Computed values

Compound, Case, Functional, Remark, Fragmentation energy into adsorbed clusters of 2 and 2 atoms [eV]
4-atom Sn nanocluster on the clean (101̄0) face of wurtzite-type ZnO, "most stable cluster geometry obtained, surface reaction not included", rev-vdW-DF2, the same calculation in r2SCAN+rVV10 missed its lab check, 1.08